Computed values

rev-vdW-DF2//r2SCAN+rVV10 run on iPrOH adsorbed on bare β-Si3N4(0001), coverage 0.67 per nm², reacted: split into C3H7O (on Si) and H (on N), 1 O-H bond opened (remark: not checked against measurements; the surface is metastable, as it has a lower form; other products may be lower) finished: reactive adsorption energy from the gas (negative if exothermic) = -3.72 eV
r2SCAN run on amorphous In-Ga oxide (In:Ga = 2:1), In atom (bonded to 5 O; to 4 O without the defect; 3.97 Å from the defect) at an O vacancy with one H 4.4 Å away (charge +1; as H on metal; the missing O was bonded to 1 In and 2 Ga; the metals nearest to the vacant site are Ga at 2.1 Å, Ga at 2.5 Å, In at 2.7 Å, In at 3.1 Å and Ga at 3.2 Å) (remark: not checked against measurements; a learned potential made the glass; without the cell's charged background, about 0.2 eV higher per unit of positive charge; with the core hole its sign may differ) finished: In 1s binding energy shift without final-state effects, relative to the In average in the defect-free film = 0.21 eV, ΔE_B(In 1s, initial state) with respect to the same site in the defect-free cell = 0.13 eV
HSE06 run on interstitial hydrogen close to the interface between SiO2 and GaN(1-100), depth of 2.1 Å in amorphous SiO2 from interface 1, 1 O neighbor(s) in charge state +1, 1 Ga neighbor(s) in charge state -1 (remark: one site in one model; one charge is only metastable; its depth differs with its charge; this method missed its lab check) finished: energy of the +1/-1 transition level relative to the valence-band edge of GaN = 3.46 eV, energy from the +1/-1 defect transition level up to the GaN CBM = -0.25 eV, defect level (+1/-1) above E_V of a-SiO2 = 4.42 eV, E_C − E_t (+1/-1, a-SiO2) = 3.05 eV
PBEsol on HSE06 geometries run on sapphire (aluminum oxide), C_O–Ca_Al pair, charge -1, spin 1, about C1 symmetry, nucleus: Al with 5 O at 1.85 to 1.98 Å and 1 C at 2.08 Å, 2.08 Å from the atom with the most spin (remark: the isotropic part lacks core polarization) finished: ²⁷Al isotropic hyperfine coupling constant = 37.5 MHz, ²⁷Al anisotropic hyperfine constant b (A∥ = a + 2b) = 5.73 MHz
r2SCAN on r2SCAN+rVV10 geometries run on bare monoclinic HfO2(001), intact adsorbed CHF3, coverage 0.95 per nm² (remark: the surface is metastable, as it has a lower form; a bond of the surface opens) finished: adsorbate-induced vacuum level shift relative to the adsorbate-free surface = -0.29 eV
LAK on r2SCAN geometries run on amorphous indium gallium zinc oxide with an atomic ratio of In:Ga:Zn = 1:1:4, O atom (bonded to 2 Ga and 2 Zn; 3.58 Å from the defect) at interstitial H (charge +1; as a hydroxyl; nearest metals Zn at 2.4 Å, Ga at 2.4 Å, Zn at 2.6 Å, In at 2.7 Å and Ga at 2.8 Å) (remark: such values missed their lab check; a learned potential made the glass; includes a lasting rearrangement of the glass) finished: oxygen-17 quadrupolar coupling C_Q = 1.79 MHz
RPBE run on V_O near the a-La2O3/a-SiO2 interface, 1.2 Å into the amorphous SiO2 from interface 1, total charge 0, reaction: Si-Si + HF → Si-F + H-Si (remark: one path at one site in one model; may include a change elsewhere in the stack; not checked against measurements) finished: energy of the reaction-path starting point relative to the neutral site and HF at infinite separation = -0.09 eV, ΔE_TS vs. neutral site + HF(g) = 1.33 eV
HSE06 run on m-zirconium dioxide, Ge_Zr–Ta_Zr pair, charge 0, spin 1/2, about C1 symmetry, nucleus: O with 1 Ge at 1.84 Å and 2 Zr at 2.07 to 2.17 Å, 1.84 Å from the atom with the most spin (remark: this charge is never the stable one) finished: smallest-magnitude principal value of the ¹⁷O hyperfine tensor = -38.8 MHz, ¹⁷O A-tensor eigenvalue of intermediate magnitude = -38.9 MHz, principal component of A(¹⁷O) with the largest absolute value = -80.0 MHz, core contribution to the ¹⁷O Fermi contact term = 10.7 MHz